Calculated properties

Task: estimate the DD-PBE0 on HSE06 geometries result for Cr on Ga's site in wurtzite GaN [P63mc] (charge -1, spin 2, about C3v symmetry).
Answer: total spin population on the Cr atoms 3.58 electrons, total spin population on the Ga atoms 0.17 electrons and total spin population on the N atoms 0.25 electrons